## CuAg2Zn [P4mm]
r2SCAN results
mean Bader basin volume (Cu): 12.7 Å³
mean Bader basin volume (Ag): 17.1 Å³
mean Bader basin volume (Zn): 12.7 Å³

## Fe4Co2GeSi [P-4m2]
r2SCAN results
elastic constant (C11): 354 GPa
elastic constant (C12): 56.4 GPa
elastic constant (C13): 166 GPa
elastic constant (C33): 255 GPa
elastic constant (C44): 151 GPa
elastic constant (C66): 41.4 GPa

## Ir2FeSi [P4/mmm]
r2SCAN results
interband ε2 (0.5 eV): 21
interband ε2 (0.75 eV): 37
interband ε2 (1 eV): 36
interband ε2 (1.25 eV): 31
interband ε2 (1.5 eV): 32
interband ε2 (2 eV): 19

## BaInO3 [Pm-3m]
r2SCAN results
magnetisation: 0.15 T
spin polarisation at Fermi level: -100 %

## CsLiAs [C2/m]
r2SCAN+rVV10 results
energy above hull: 59 meV/atom
cohesive energy: 2.46 eV/atom
density: 4.12 g/cm³

## BaPdZnSn2 [P4/nmm]
r2SCAN results
unscreened plasma energy of free electrons: 4.73 eV
least unscreened plasma energy over polarisations: 3.26 eV
lowest plasmon: 11.30 eV
plasmonic quality −ε1/ε2 at 633 nm: 0.43
sunlight absorbed by an opaque piece: 41 %
daylight through a 10 nm film: 39 %

## Ag4Sb3S8 [R-3m]
r2SCAN results
states at Fermi level with spin-orbit coupling: 0.73 per eV per atom

## TaPdAl2 [P4/mmm]
r2SCAN results
field gradient Vzz (Ta): 16.2 ×10²¹ V/m²
field gradient's asymmetry (Ta): 0.00
quadrupole coupling size (Ta): 1244 MHz
highest NQR line (Ta): 267 MHz
field gradient Vzz (Pd): 6.27 ×10²¹ V/m²
field gradient's asymmetry (Pd): 0.00

## CrCo3Ni2 [C2/m]
r2SCAN results
plasma frequency: 4.33 eV
rms Fermi velocity: 3.31 ×10⁵ m/s
resistivity times mean free path: 10.0 ×10⁻¹⁶ Ω m²
lowest plasma frequency: 3.55 eV
highest plasma frequency: 4.83 eV
resistivity times mean free path along best axis: 8.15 ×10⁻¹⁶ Ω m²

## ScNi2IrB [P4/mmm]
r2SCAN results
unscreened plasma energy of free electrons: 3.78 eV
lowest plasmon: 15.42 eV
sunlight absorbed by an opaque piece: 48 %
daylight through a 10 nm film: 23 %
width of hyperbolic range: 0.00 eV
mean interband ε2 from 800 to 2500 nm: 24

## CsKP [P-3m1]
r2SCAN+rVV10 results
site moments (P): 0.06 μB

## K2NiP2O6 [R-3m]
HSE06 results
calculated least direct gap: 5.03 eV

## PbIn2PuO8 [Cmmm]
r2SCAN results
electron effective mass: 0.96 m_e

## Sr2AuZn7 [P-4m2]
r2SCAN results
plasma frequency: 5.35 eV
rms Fermi velocity: 6.73 ×10⁵ m/s
resistivity times mean free path: 12.5 ×10⁻¹⁶ Ω m²
lowest plasma frequency: 4.47 eV
highest plasma frequency: 5.73 eV
resistivity times mean free path along best axis: 10.6 ×10⁻¹⁶ Ω m²

## Ho3Ag3Ga8 [Immm]
r2SCAN results
mean Bader basin volume (Ho): 17.1 Å³
mean Bader basin volume (Ag): 19.4 Å³
mean Bader basin volume (Ga): 18.7 Å³

## AgNi6S8 [R-3]
r2SCAN results
remark: metallic, and in good metals electrons carry most of the heat
bulk over shear modulus: 2.84
longitudinal sound speed: 4.22 km/s
transverse sound speed: 2.07 km/s
mean sound speed: 2.32 km/s
Debye temperature: 273 K
minimum lattice thermal conductivity: 0.73 W/(m K)

## C20H28N8Na2NiO6 [P-1]
r2SCAN+rVV10 results
electron mass within layers: 46 m_e
electron density of states mass: 14 m_e
effective density of conduction states at 300 K: 1.3e+21 per cm³
distance to the next conduction band of its spin: 0.00 eV
distance to the conduction bottom of the other spin: 0.02 eV
hole density of states mass: 13 m_e

## Ra4PoI5 [Immm]
r2SCAN+rVV10 results
states at the Fermi level per eV per atom of its element (Ra 6d): 0.70
states at the Fermi level per eV per atom of its element (Po 6p): 0.031
states at the Fermi level per eV per atom of its element (I 5p): 0.027

## CsCoVF6 [P-1]
r2SCAN+U results
electrons per atom (filled shells, F 2p): 5.7
band centre from the valence band top (filled shells, F 2p): -4.78 eV

## La2Ru4Ge3P [P4mm]
r2SCAN results
permittivity at 633 nm (ε1): 8.0
permittivity at 633 nm (ε2): 15

## PdNpCl6 [C2/m]
r2SCAN+rVV10 results
electron effective mass: 3.40 m_e

## MgFe6Ge4 [R-3m]
r2SCAN results
volume: 14 Å³/atom

## CsFeZrSe3 [P21/m]
r2SCAN+rVV10 results
nearest neighbours (Fe–Se): 2.43 Å
nearest neighbours (Zr–Se): 2.71 Å
nearest neighbours (Cs–Se): 3.52 Å

## VSiO(PO4)2 [P4/ncc]
r2SCAN+U results
mean spins with what they induce (V): 1 μB

## TlAuSnTe2 [P2/c]
r2SCAN+rVV10 results
volume: 32 Å³/atom

## La3Ga5HfO14 [P321]
HSE06 results
calculated band gap: 5.6 eV

## C16H13BrO2 [P2_1]
r2SCAN+rVV10 results
mean Bader basin volume (C): 10.2 Å³
mean Bader basin volume (H): 6.3 Å³
mean Bader basin volume (O): 16.2 Å³
mean Bader basin volume (Br): 32.2 Å³

## C38H38O2 [P-1]
r2SCAN+rVV10 results
electrons per atom (filled shells, C 2p): 2.8
band centre from the valence band top (filled shells, C 2p): -5.61 eV
electrons per atom (filled shells, H 1s): 0.7
band centre from the valence band top (filled shells, H 1s): -6.24 eV
electrons per atom (filled shells, O 2p): 4.2
band centre from the valence band top (filled shells, O 2p): -5.65 eV

## Cr2MnFe [Pmmm]
r2SCAN results
site moments (Mn): 3.26 μB
site moments (Fe): 0.11 μB

## YAg2Ga [P6_3/mmc]
r2SCAN results
electrons per atom (filled shells, Ga 4p): 2.7
band centre from the Fermi level (filled shells, Ga 4p): -2.49 eV

## Sr2PdCu3Sb4 [P-4m2]
r2SCAN results
density: 7.02 g/cm³

## LaRhPdSnSb [P4/nmm]
r2SCAN results
interband ε2 (0.5 eV): 56
interband ε2 (0.75 eV): 31
interband ε2 (1 eV): 23
interband ε2 (1.25 eV): 17
interband ε2 (1.5 eV): 12
interband ε2 (2 eV): 9.5